Calculated properties

Mo3P (space group I-42m) (-0.8% uniaxial strain along [100]) was studied in DFT-PBE, where its D(E) averaged from about 0.4 eV below to about 0.4 eV above EF equals 0.677 states/eV per atom.
Within rSCAN, Sr3Hf3Al16 (space group No. 12) (-3% biaxial strain in the (001) plane) is found to have a D(E) averaged from about 0.4 eV below to about 0.4 eV above EF of 0.333 states/eV per atom.